First-principles data

r2SCAN with HSE06 band edges predicts that a Ba antisite on the La site (BaLa) in tetragonal ZnLa₂BaS₅ (I4/mcm) (remark: further charges may be stable) has an acceptor ionization energy (0/-) of 0.27 eV and an acceptor level (0/-) below Ec of 2.06 eV.